Computed values

HSE06 (partly with r²SCAN force constants) + T-matrix and Boltzmann transport run on monoclinic hafnium(IV) oxide (P2_1/c), arsenic on the oxygen site (As_O), threefold-coordinated O site, charge state +5, As relaxed off-site into an interstitial–vacancy-like configuration, free-carrier scattering neglected, defect concentration 1×10²⁰ cm⁻³, directionally averaged (remark: the same calculation in r2SCAN missed its lab check on dopants that give free carriers; the host's anharmonic force constants fit less well than usual) finished: lattice thermal conductivity κ_L at 300 K in the mass-only approximation for defect scattering = 12.5 W m-1 K-1
RPBE//rev-vdW-DF2 run on surface reaction SiH2I2* → SiHI2* + H* on silicon-terminated NiSi2(111) precovered with 1.7 PF3/nm², 1.15 nm² surface supercell (remark: any barrier to entering the layer is left out) finished: transition-state energy referenced to the vapour-phase reactant = 0.96 eV
HSE06 on r²SCAN geometries run on amorphous In-Zn-O with In:Zn = 5:1, O atom (bonded to 3 In; 3.34 Å from the defect) at an O vacancy holding two H (charge 0; as two H on metals; the missing O was bonded to 3 In; nearest metals In at 1.8 Å, In at 2.3 Å, In at 2.4 Å, In at 3.1 Å and In at 3.3 Å) (remark: such values missed their lab check; a learned potential made the glass) finished: oxygen-17 quadrupolar coupling C_Q = 5.13 MHz
r2SCAN meta-GGA run on orthorhombic Ni2Si (dinickel silicide) (Pnma), argon interstitial defect (Ar_i), Ar_Si plus the displaced Si atom, 1 bar Ar atmosphere, compound formation excluded (remark: not checked against measurements; the whole cell distorts with the interstitial, so it may depend much on the cell's size; the small cell strains the interstitial, raising its energy) finished: log10 of the argon solubility (atoms per host atom) at 100 °C = -157.7, log10 of the argon solubility (atoms per host atom) at 400 °C = -90.4, log10 of the argon solubility (atoms per host atom) at 800 °C = -59.2